DFT results

Q: What does Boltzmann equation in r²SCAN+U give for Rb5Cu5O8(O2)2 (space group C2/m, #12) (temperature: 300)?
A: The mean lattice thermal conductivity in r2SCAN+U at 300 K is 0.85 W/(m K), the lattice thermal conductivity in its worst direction at 300 K by the Boltzmann equation in r2SCAN+U is 0.68 W/(m K), the ratio of the best direction's lattice thermal conductivity to the worst's at 300 K by the Boltzmann equation in r2SCAN+U is 1.45, the mean width of the phonons, as a share of their frequency, at 300 K by the Boltzmann equation in r2SCAN+U is 5.88 % and the share of the lattice thermal conductivity that is tunnelling between modes at 300 K by the Boltzmann equation in r2SCAN+U is 27.25 %.

Q: What does Boltzmann equation in r²SCAN+U give for WMo2O6 (space group P-31m, #162) (temperature: 300) (remark: without scattering by spins)?
A: The mean lattice thermal conductivity in r2SCAN+U at 300 K is 34.6 W/(m K), the lattice thermal conductivity in its worst direction at 300 K by the Boltzmann equation in r2SCAN+U is 31.04 W/(m K) and the ratio of the best direction's lattice thermal conductivity to the worst's at 300 K by the Boltzmann equation in r2SCAN+U is 1.34.

Task: estimate the Boltzmann equation in r²SCAN+U result for LuMoO4 (space group C2/c, #15) (temperature: 300) (remark: without scattering by spins).
Answer: mean lattice thermal conductivity in r2SCAN+U at 300 K 5.93 W/(m K), lattice thermal conductivity in its worst direction at 300 K by the Boltzmann equation in r2SCAN+U 4.82 W/(m K) and ratio of the best direction's lattice thermal conductivity to the worst's at 300 K by the Boltzmann equation in r2SCAN+U 1.36

Task: estimate the Boltzmann equation in r²SCAN+U result for MnGe2O6 (space group P4_2/mnm, #136) (temperature: 300) (remark: without scattering by spins).
Answer: mean lattice thermal conductivity in r2SCAN+U at 300 K 37.5 W/(m K), lattice thermal conductivity in its worst direction at 300 K by the Boltzmann equation in r2SCAN+U 33.03 W/(m K) and ratio of the best direction's lattice thermal conductivity to the worst's at 300 K by the Boltzmann equation in r2SCAN+U 1.40

Task: estimate the Boltzmann equation in r²SCAN+U result for Li2NiSnO4 (space group P4_122, #91) (temperature: 300) (remark: without scattering by spins).
Answer: mean lattice thermal conductivity in r2SCAN+U at 300 K 3.92 W/(m K), lattice thermal conductivity in its worst direction at 300 K by the Boltzmann equation in r2SCAN+U 3.58 W/(m K) and ratio of the best direction's lattice thermal conductivity to the worst's at 300 K by the Boltzmann equation in r2SCAN+U 1.29

Task: estimate the Boltzmann equation in r²SCAN+U result for MgNiO2 (space group R-3m, #166) (temperature: 300) (remark: without scattering by spins).
Answer: mean lattice thermal conductivity in r2SCAN+U at 300 K 25.1 W/(m K), lattice thermal conductivity in its worst direction at 300 K by the Boltzmann equation in r2SCAN+U 21.79 W/(m K) and ratio of the best direction's lattice thermal conductivity to the worst's at 300 K by the Boltzmann equation in r2SCAN+U 1.23

Task: estimate the Boltzmann equation in r²SCAN+U result for Mg4NiO5 (space group R-3m, #166) (temperature: 300) (remark: without scattering by spins).
Answer: mean lattice thermal conductivity in r2SCAN+U at 300 K 24.0 W/(m K), lattice thermal conductivity in its worst direction at 300 K by the Boltzmann equation in r2SCAN+U 15.62 W/(m K) and ratio of the best direction's lattice thermal conductivity to the worst's at 300 K by the Boltzmann equation in r2SCAN+U 1.80

Q: What does Boltzmann equation in r²SCAN+U give for α-NaFeO2 (space group R-3m, #166) (temperature: 300) (remark: without scattering by spins)?
A: The mean lattice thermal conductivity in r2SCAN+U at 300 K is 11.7 W/(m K), the lattice thermal conductivity in its worst direction at 300 K by the Boltzmann equation in r2SCAN+U is 7.43 W/(m K) and the ratio of the best direction's lattice thermal conductivity to the worst's at 300 K by the Boltzmann equation in r2SCAN+U is 1.85.

Q: What does Boltzmann equation in r²SCAN+U give for Li3Lu3Mo2O12 (space group Ia-3d, #230) (temperature: 300)?
A: The mean lattice thermal conductivity in r2SCAN+U at 300 K is 1.61 W/(m K), the lattice thermal conductivity in its worst direction at 300 K by the Boltzmann equation in r2SCAN+U is 1.61 W/(m K), the ratio of the best direction's lattice thermal conductivity to the worst's at 300 K by the Boltzmann equation in r2SCAN+U is 1.00, the mean width of the phonons, as a share of their frequency, in r2SCAN+U at 300 K is 7.7 % and the share of the lattice thermal conductivity that is tunnelling between modes at 300 K by the Boltzmann equation in r2SCAN+U is 60.77 %.

Q: What does Boltzmann equation in r²SCAN+U give for Cu2Ta4O11 (space group C2/c, #15) (temperature: 300)?
A: The mean lattice thermal conductivity in r2SCAN+U at 300 K is 2.14 W/(m K), the lattice thermal conductivity in its worst direction at 300 K by the Boltzmann equation in r2SCAN+U is 1.64 W/(m K), the ratio of the best direction's lattice thermal conductivity to the worst's at 300 K by the Boltzmann equation in r2SCAN+U is 1.79, the mean width of the phonons, as a share of their frequency, in r2SCAN+U at 300 K is 3.5 % and the share of the lattice thermal conductivity that is tunnelling between modes at 300 K by the Boltzmann equation in r2SCAN+U is 30.56 %.

Q: What does Boltzmann equation in r²SCAN+U give for CuPd3O4 (space group Pmna, #53) (temperature: 300) (remark: without scattering by spins)?
A: The mean lattice thermal conductivity in r2SCAN+U at 300 K is 56.1 W/(m K), the lattice thermal conductivity in its worst direction at 300 K by the Boltzmann equation in r2SCAN+U is 50.78 W/(m K) and the ratio of the best direction's lattice thermal conductivity to the worst's at 300 K by the Boltzmann equation in r2SCAN+U is 1.16.

Task: estimate the Boltzmann equation in r²SCAN+U result for CuPtO2 (space group Pmna, #53) (temperature: 300) (remark: without scattering by spins).
Answer: mean lattice thermal conductivity in r2SCAN+U at 300 K 51.7 W/(m K), lattice thermal conductivity in its worst direction at 300 K by the Boltzmann equation in r2SCAN+U 42.03 W/(m K) and ratio of the best direction's lattice thermal conductivity to the worst's at 300 K by the Boltzmann equation in r2SCAN+U 1.37

Q: What does Boltzmann equation in r²SCAN+U give for Al2TiV2O10 (space group P-1, #2) (temperature: 300)?
A: The mean lattice thermal conductivity in r2SCAN+U at 300 K is 9.20 W/(m K), the lattice thermal conductivity in its worst direction at 300 K by the Boltzmann equation in r2SCAN+U is 7.40 W/(m K), the ratio of the best direction's lattice thermal conductivity to the worst's at 300 K by the Boltzmann equation in r2SCAN+U is 1.42, the mean width of the phonons, as a share of their frequency, at 300 K by the Boltzmann equation in r2SCAN+U is 1.43 % and the share of the lattice thermal conductivity that is tunnelling between modes at 300 K by the Boltzmann equation in r2SCAN+U is 6.43 %.

Q: What does Boltzmann equation in r²SCAN+U give for BaCu14O8 (space group P3_121, #152) (temperature: 300)?
A: The mean lattice thermal conductivity in r2SCAN+U at 300 K is 0.64 W/(m K), the lattice thermal conductivity in its worst direction at 300 K by the Boltzmann equation in r2SCAN+U is 0.56 W/(m K), the ratio of the best direction's lattice thermal conductivity to the worst's at 300 K by the Boltzmann equation in r2SCAN+U is 1.43, the mean width of the phonons, as a share of their frequency, at 300 K by the Boltzmann equation in r2SCAN+U is 5.76 % and the share of the lattice thermal conductivity that is tunnelling between modes at 300 K by the Boltzmann equation in r2SCAN+U is 68.43 %.

Q: What does Boltzmann equation in r²SCAN+U give for NiCr2O7 (space group P21/c) (temperature: 300) (remark: without scattering by spins)?
A: The mean lattice thermal conductivity in r2SCAN+U at 300 K is 1.69 W/(m K), the lattice thermal conductivity in its worst direction at 300 K by the Boltzmann equation in r2SCAN+U is 1.33 W/(m K) and the ratio of the best direction's lattice thermal conductivity to the worst's at 300 K by the Boltzmann equation in r2SCAN+U is 1.52.

Task: estimate the Boltzmann equation in r²SCAN+U result for delafossite SmCuO2 (temperature: 300).
Answer: mean lattice thermal conductivity in r2SCAN+U at 300 K 13.8 W/(m K), lattice thermal conductivity in its worst direction at 300 K by the Boltzmann equation in r2SCAN+U 13.53 W/(m K), ratio of the best direction's lattice thermal conductivity to the worst's at 300 K by the Boltzmann equation in r2SCAN+U 1.07, mean width of the phonons, as a share of their frequency, at 300 K by the Boltzmann equation in r2SCAN+U 2.43 % and share of the lattice thermal conductivity that is tunnelling between modes at 300 K by the Boltzmann equation in r2SCAN+U 0.86 %